DFT results

According to BLYP, Pt2Ag (P-3m1) has a DOS within ~0.4 eV of E_F of 1.097 states/eV per atom.

According to DFT (PBEsol), Y₂PdAl (Amm2) has a DOS within ~0.4 eV of E_F of 0.943 states/eV per atom.

At the optPBE-vdW level, LaPt₄ (I4/mmm) shows a DOS within ~0.4 eV of E_F of 1.112 states/eV per atom.

At the DFT (PBEsol) level, AuCu3 (I4/mmm) shows a DOS within ~0.4 eV of E_F of 0.288 states/eV per atom.

According to HSE06 hybrid DFT, HfZrCS (P6̄m2) has a DOS within ~0.4 eV of E_F of 0.177 states/eV per atom.

At the HSE06 hybrid DFT level, Ta₄MoWFe₂ (P4/mmm) (SL with (m, n) = (1, 1)) shows a DOS within ~0.4 eV of E_F of 0.546 states/eV per atom, an electron spin polarization in an energy window around E_F of 14.27 % and a largest local spin magnetic moment μ_spin of 2.343 Bohr magnetons.

According to DFT (PBEsol), HfZrGe₄ (Amm2) (SL with (m, n) = (1, 1)) has a DOS within ~0.4 eV of E_F of 0.289 states/eV per atom.

At the rSCAN level, CoN (F-43m) shows a DOS within ~0.4 eV of E_F of 0.718 states/eV per atom.

According to r2SCAN+rVV10, NiZnGa (P4₂/mmc) has a DOS within ~0.4 eV of E_F of 0.358 states/eV per atom.

According to r2SCAN meta-GGA, NbSiAs (P4/nmm) has a DOS within ~0.4 eV of E_F of 0.220 states/eV per atom.

At the DFT-LDA level, BaSrCa2Ag2 (C2/m) (2 + 2 superlattice) shows a DOS within ~0.4 eV of E_F of 0.860 states/eV per atom.

According to OFR2, HfNiGe (P6̄m2) has a DOS within ~0.4 eV of E_F of 0.494 states/eV per atom.

At the DFT (PBEsol) level, FeAuGa2 (Pmma) shows a DOS within ~0.4 eV of E_F of 0.663 states/eV per atom, an electron spin polarization in an energy window around E_F of -33.34 % and a largest local spin magnetic moment μ_spin of 1.133 Bohr magnetons.

At the v2-sregTM level, Ag₃Au₃Sn₂ (Pmm2) (SL with (m, n) = (1, 1)) shows a DOS within ~0.4 eV of E_F of 0.298 states/eV per atom.

According to MS-PBEl, WC-type RuC has a DOS within ~0.4 eV of E_F of 0.595 states/eV per atom.

According to r2SCAN meta-GGA, Ta₃FeNi (Cmmm) (SL with (m, n) = (1, 1)) has a DOS within ~0.4 eV of E_F of 0.853 states/eV per atom, an electron spin polarization in an energy window around E_F of -18.96 % and a largest local spin magnetic moment μ_spin of 2.335 Bohr magnetons.

At the DFT (PBEsol) level, MgAuB₄ (P6/mmm) (SL with (m, n) = (2, 2)) shows a DOS within ~0.4 eV of E_F of 0.280 states/eV per atom.

According to WC, rocksalt TiN has a DOS within ~0.4 eV of E_F of 0.419 states/eV per atom.

According to PBEsol+U, Ba₂FeRuO₆ (Fm3̄m) has a DOS within ~0.4 eV of E_F of 0.406 states/eV per atom, an electron spin polarization in an energy window around E_F of 39.62 % and a largest local spin magnetic moment μ_spin of 4.009 Bohr magnetons.

At the HLE17 level, Rh6IrPt (P4/nmm) (2 + 2 superlattice) shows a DOS within ~0.4 eV of E_F of 1.603 states/eV per atom.

At the r2SCAN meta-GGA level, Mg₂LiY (P4/mmm) (SL with (m, n) = (2, 2)) shows a DOS within ~0.4 eV of E_F of 0.657 states/eV per atom.

At the DFT (PBEsol) level, CrB-type VB (Cmcm) shows a DOS within ~0.4 eV of E_F of 0.326 states/eV per atom.

According to DFT (PBEsol), KDyO₂ (R3̄m) (remark: doubtful) has a DOS within ~0.4 eV of E_F of 1.097 states/eV per atom.

At the r2SCAN meta-GGA level, LiCo₂Si (Fm3̄m) shows a DOS within ~0.4 eV of E_F of 0.538 states/eV per atom, a G_Hill of 135.8 GPa, a Hill-averaged Young's modulus of 329.7 GPa, an elastic constant C11 of 354.8 GPa, an elastic constant C12 of 111.0 GPa and an elastic constant C44 of 145.9 GPa.